Computed values

dimer-reconstructed Si0.5Ge0.5(100) bearing OH on Si and H on Ge in all dimers, in an alternating left-right pattern along the row, C atom (in C2H5Zn; bonded to 3 H and C) of reacted ZnEt2 (split into C2H5Zn (on Ge and O) and C2H5 (on Si)), coverage 0.82 per nm² / PBEsol ΔSCF on r2SCAN+rVV10 geometries (remark: not checked against measurements; one random arrangement of the alloy; other products may be lower) / core-level C 1s binding-energy shift (relative to C bonded to 3 H and C in gaseous ZnEt2): -0.81 eV
InP (space group F-43m), N_P at the P core of the 90° Shockley partial dislocation, Burgers vector 1/6⟨112⟩, line along ⟨110⟩, glide plane (111), core structure: glide set, with the double-period reconstruction, one defect per 16.7 Å of line / HSE06 on r2SCAN geometries (remark: the same calculation in r2SCAN missed its lab check in Si) / binding energy to the dislocation (positive if they attract, charge 0): 0.72 eV
bare non-crystalline HfO2, C atom (bonded to 2 H, O and C) of intact adsorbed EtOH, coverage 0.84 per nm² / r2SCAN+rVV10 (remark: one small patch, and a learned potential made the glass; at best metastable, as a reacted form is lower) / bond length C-H: 1.09 Å / bond length C-O: 1.45 Å / bond length C-C: 1.51 Å / height above the adsorbate-free surface's top heavy atom: 1.0 Å
A-type La2O3, Bi-for-La substitution (Bi_La), charge +1, spin 1/2, about C3v symmetry, nucleus: La with 7 O at 2.35 to 2.71 Å, 2.48 Å from the atom with the most spin, mean of 6 alike / PBEsol on HSE06 geometries (remark: this charge is never the stable one) / net spin on the atom (in its Voronoi cell): 0.002 electrons
MgF2 (space group P4_2/mnm), rutile-type structure, in shear on (110) along [001], other stresses relaxed / r²SCAN / distance between the Mg-F neighbours that the load stretches most (at 0% shear strain): 1.975 Å / distance between the Mg-F neighbours that the load stretches most (at 1.4% shear strain): 1.975 Å / distance between the Mg-F neighbours that the load stretches most (at 3.5% shear strain): 1.977 Å / distance between the Mg-F neighbours that the load stretches most (at 7% shear strain): 1.985 Å / distance between the Mg-F neighbours that the load stretches most (at 10.5% shear strain): 1.997 Å / distance between the Mg-F neighbours that the load stretches most (at 14% shear strain): 2.016 Å
AlN(10-10) surface with every topmost Al capped by one OH and every topmost N by one H, F atom (in F5W; bonded to W; one of 5 alike) of the adsorbed product of the step O-H* + WF6 → O-WF5* + HF, coverage 1.08 per nm² / r2SCAN+rVV10 (remark: the surface is metastable, as it has a lower form; the product may have lower forms) / bond length F-W: 1.86 Å / height above the adsorbate-free surface's top heavy atom: 1.2 Å
Si, substitutional Au atom next to an interstitial Li atom (Au_Si–Li_i), charge -2, C3v symmetry, atom: the defect's Li, with 1 Au and 9 Si as neighbours / PBEsol at r2SCAN's lattice / single-atom (Einstein) wavenumber (stiffest axis, with all other atoms held, 64-site cell, one k-point): 459 cm-1
HfZrO4 (space group Pc), Mg-for-Hf substitution next to an interstitial H atom (Mg_Hf–H_i), net spin 1 μB at charge 0 and 0 μB at charge -1, in a metastable form at charge -1 / HISS (remark: one charge is never the lowest (negative U); such values missed their lab check) / emission width at 0 K (electron capture at charge 0): 0.61 eV